Simulation summary

PbFeVO5 [C2/c, no. 15]; r²SCAN+U; calculated direct band gap 2.39 eV